Simulation summary

According to MACE-MPA-0 (machine-learned potential), Ir₂PdNiSiGe₃ (space group Pm) has a v_t (polycrystal) of 2.375 km s⁻¹ and an elastic-constant Debye temperature T_D of 320.3 K.
At the MACE-MPA-0 (machine-learned potential) level, Fe₉In₂GeC₃ (space group P3̄m1) shows a v_t (polycrystal) of 3.486 km s⁻¹ and an elastic-constant Debye temperature T_D of 514.6 K.